Simulation summary

## bare TiN(100), reaction [C4H9S]* + ZrCl4 → Cl* + [C4H9S]ZrCl3 at a full inhibitor layer of butanethiol (bound by BuSH → C4H9S* + ½ H2; 5.6 per nm²), 1.78 nm² cell
r2SCAN+rVV10 results
remark: not checked against measurements; from a constrained structure, not a true saddle; the reference layer relaxed to a lower form; the top may be a constrained point on the way into the layer
transition-state energy (relative to the separated reactants): 2.29 eV
activation barrier (from the adsorbed state): 2.63 eV

## organosilicate glass (SiCOH) with two methyl groups to three Si (modelled as Si27C18O45H54), reaction Si-CH3 + NH3 → Si-NH2 + CH4 of one molecule with one Si-CH3 bond, at one 1.83 Å bond picked as typical, with the attacked Si bonded to 3 O and 1 C, and the leaving C to 3 H and 1 Si at angles of 108°, 111° and 113° to the bond
PBE0-D3(BJ) on r2SCAN+rVV10 geometries results
remark: barely checked against measurements; the glass is a bond-switching model; probably about 0.2 eV too low, to judge by coupled cluster on molecules
transition-state energy (relative to the free gas and the empty glass): 2.34 eV
activation barrier (from the molecule's lowest state beside the bond): 2.58 eV

## amorphous Si3N4 with surface densities of 4.3 NH2 and 4.3 NH per nm², reaction [C5H7O2]* + Mo(NtBu)2(NMe2)2 → NMe2* + [C5H7O2]Mo(NtBu)2(NMe2) (Mo(NtBu)2(NMe2)2 = bis(tert-butylimido)bis(dimethylamido)molybdenum) at a full inhibitor layer of acetylacetone (enol) (bound by Hacac + NH2* → C5H7O2* + NH3; 3.4 per nm²), less one molecule per cell,, slab cell with a surface area of 1.16 nm²
HSE06-D3(BJ)//r2SCAN+rVV10 results
remark: not checked against measurements; from a constrained structure, not a true saddle; its edge-sharing tetrahedra may be unusually reactive; one patch of a glass that a learned potential made; the slab has a lower form
transition-state energy (relative to the separated reactants): 3.91 eV

## clean (110) surface of tungsten, reaction Hf(OiPr)4 → Hf(OiPr)3* + OiPr* (Hf(OiPr)4 = tetraisopropoxohafnium) at a full inhibitor layer of acetic acid (bound by AcOH → C2H3O2* + ½ H2; 7.4 per nm²), less one molecule per cell,, slab cell with a surface area of 1.48 nm²
rev-vdW-DF2//r2SCAN+rVV10 results
remark: not checked against measurements; a higher saddle may lie on the way; the inhibitors move aside, over an unknown barrier
transition-state energy (relative to the separated reactants): 3.34 eV
activation barrier (from the adsorbed state): 3.98 eV
shift of the transition-state energy by the inhibitor (inhibited less uninhibited surface, each at its best site): 6.24 eV

## amorphous HfO2 film surface with an areal OH density of 6.7/nm², reaction [C5H7O2]* + HfCp2Me2 → Me* + [C5H7O2]Hf(C5H5)2Me* (HfCp2Me2 = bis(cyclopentadienyl)dimethylhafnium) at a full inhibitor layer of acetylacetone (enol) (bound by Hacac + OH* → C5H7O2* + H2O; 3.3 per nm²), slab cell with a surface area of 1.19 nm²
ωB97M-V//r2SCAN+rVV10 results
remark: not checked against measurements; a higher saddle may lie on the way; an unconfirmed saddle; one patch of a glass that a learned potential made
transition-state energy (relative to the separated reactants): 1.01 eV
activation barrier (from the adsorbed state): 1.77 eV

## amorphous InGaZnO4 film surface with an areal OH density of 6.9/nm², reaction O-H* + Hf(NMe2)4 → O-Hf(NMe2)3* + HNMe2 (Hf(NMe2)4 = tetrakis(dimethylamido)hafnium) at a full inhibitor layer of butanethiol (bound by BuSH + OH* → C4H9S* + H2O; 5.2 per nm²), slab cell with a surface area of 1.16 nm²
r2SCAN+rVV10 results
remark: not checked against measurements; from a constrained structure, not a true saddle; one patch of a glass that a learned potential made; the slab has a lower form
transition-state energy (relative to the separated reactants): 4.30 eV
activation barrier (from the adsorbed state): 5.02 eV
shift of the transition-state energy by the inhibitor (inhibited less uninhibited surface, each at its best site): 6.28 eV

## Cu2O(100) slab with 5.6 bridge-bonded OH per nm² (native Cu oxide model), reaction Hf(NMe2)4 → Hf(NMe2)3* + NMe2* (Hf(NMe2)4 = tetrakis(dimethylamido)hafnium) at a full inhibitor layer of bis(dimethylamino)dimethylsilane (bound by SiMe2(NMe2)2 + H* → SiC4H12N* + C2H7N; 1.4 per nm²), slab cell with a surface area of 1.43 nm²
optB88-vdW//r2SCAN+rVV10 results
remark: not checked against measurements; from a constrained structure, not a true saddle
transition-state energy (relative to the separated reactants): 0.95 eV
activation barrier (from the adsorbed state): 2.08 eV

## clean (0001) surface of ruthenium, reaction Ru(tmm)(CO)3 → C7H5O3Ru* + H* (by C-H scission; Ru(tmm)(CO)3 = tricarbonyl(trimethylenemethane)ruthenium) at a full inhibitor layer of iodoethane (bound by EtI → C2H4* + I* + ½ H2; 2.5 per nm²), slab cell with a surface area of 1.57 nm²
r2SCAN+rVV10 results
remark: not checked against measurements; an unconfirmed saddle
transition-state energy (relative to the separated reactants): 0.64 eV
activation barrier (from the adsorbed state): 1.33 eV
shift of the transition-state energy by the inhibitor (inhibited less uninhibited surface, each at its best site): 4.27 eV